Task: estimate the RPBE ΔSCF on r2SCAN+rVV10 geometries result for a surface Mo atom (bonded to 2 O and 10 Mo, and to O of the adsorbate; 1.1 Å below the adsorbate-free surface's top heavy atom) beside reacted SiMe3(OMe) (split into C3H9Si (on O) and CH3O (on Mo)) on Mo(110), with half a layer of O in threefold hollows (2×1) (coverage 0.89 per nm²) (remark: its lab check passed, but had no case like this; other products may be lower).
Answer: Mo 3d5/2 core-level binding energy relative to EF (calibrated against one experimental peak) 228.31 eV and Mo 3d5/2 BE shift from the substrate signal 0.41 eV

Q: What does optB88-vdW//r2SCAN+rVV10 give for acetylacetone (enol) adsorbed on model native oxide of Cu: Cu₂O(100), bridging OH coverage 5.6 per nm² (1.43 nm² of surface per supercell) (remark: not checked against measurements)?
A: The ΔE_ads for the molecularly adsorbed state (negative = stable) is -0.92 eV.

Task: estimate the scalar-relativistic CCSD(T) result for an isolated pair of neutral Ga and W atoms (lowest electronic state found, relative to the separate atoms) (remark: not checked against measurements; lacks spin-orbit coupling, which matters here).
Answer: potential energy of interaction with the atoms 1 Å apart 169.7 eV, potential energy of interaction with the atoms 1.1 Å apart 107.3 eV, potential energy of interaction with the atoms 1.2 Å apart 68.42 eV, potential energy of interaction with the atoms 1.3 Å apart 43.88 eV, potential energy of interaction with the atoms 1.4 Å apart 28.21 eV and potential energy of interaction with the atoms 1.5 Å apart 18.05 eV

Q: What does HSE06 on r2SCAN geometries give for an O atom (bonded to 1 In, 1 Ga and 2 Zn; 3.69 Å from the defect) at interstitial H (charge -1; as a hydroxyl; nearest metals In at 2.6 Å, In at 2.6 Å, Ga at 2.7 Å, Ga at 2.8 Å and In at 2.8 Å) in amorphous InGaZnO₄ with a low mass density of 5.24 g cm⁻³ (remark: such values missed their lab check; a learned potential made the glass; metals trap two of the electrons, and in HSE06 such forms are almost never as stable as charge +1)?
A: The oxygen-17 quadrupolar coupling C_Q is -1.92 MHz.

Task: estimate the r2SCAN+rVV10 result for a shorted capacitor of polar (Pca21) HfO2 (001) between N-ended NbN(111) electrodes (8 cation planes thick, rock-salt NbN strained to fit the film, abrupt single-domain model, polarization counted from cubic fluorite, at the interface that the polarization points away from) (remark: not checked against measurements; an electrode reconstructed; the film reconstructed here).
Answer: interfacial Hf–Nb contact density (Hf in the film, Nb in the electrode) 20.4 per nm², min. contact length (film Hf to electrode Nb) 3.29 angstrom and mean interfacial bond length between film Hf and electrode Nb 3.66 angstrom

Q: What does r2SCAN+rVV10 give for polar orthorhombic (Pca21) Hf0.5Zr0.5O2 with Ca on 3.12% of the cation sites and compensating vacancies on 1.56% of the O sites ((111) film at +3% biaxial strain, one quasi-random Zr16Hf15CaO63 cell, single domain, axis 1 the long one and 3 along the polarization as counted from fluorite) (remark: not checked against measurements)?
A: The 33 component of the piezoelectric stress tensor e is -1.27 C/m2, the 31 component of the piezoelectric stress tensor e is -2.64 C/m2, the 32 component of the piezoelectric stress tensor e is -1.98 C/m2, the 15 component of the piezoelectric stress tensor e is -0.40 C/m2 and the 24 component of the piezoelectric stress tensor e is 0.82 C/m2.

Task: estimate the r²SCAN result for the Σ13 (431)[-111] symmetric tilt grain boundary in CsCl-type RuAl.
Answer: nearest-neighbor Al-Al distance (shortest) 2.59 angstrom, nearest-neighbour Al–Ru spacing (minimum) 2.40 angstrom and nearest-neighbor Ru-Ru distance (shortest) 2.44 angstrom

Q: What does r2SCAN+rVV10 give for a free-standing (011) film of 8 cation layers cut from polar orthorhombic (Pca21) HfO2 (polar axis c, with 1 × (O replaced by 2 Cl) on each face per 37 Å² cell) (remark: the same calculation in HSE06 missed its lab check; it may have no barrier to the lower form; only metastable; the k-mesh can miss a band edge)?
A: The bulk-referenced ionization potential of the positively polarized surface is 8.05 eV and the ionization energy from the bulk VBM at the negative polar surface is 9.44 eV.